First-principles data

LDA (VWN) gives TiTe<sub>2</sub> in P6<sub>3</sub>mc, No. 186 (+4.5% biaxial (0001) strain at constant perpendicular cell length) a density of states within about 0.2 eV of the Fermi energy of 0.600 states/eV per atom.
r²SCAN gives Mg3Sc2Rh in P4/mmm (remark: doubtful) a density of states within about 0.2 eV of the Fermi energy of 0.470 states/eV per atom.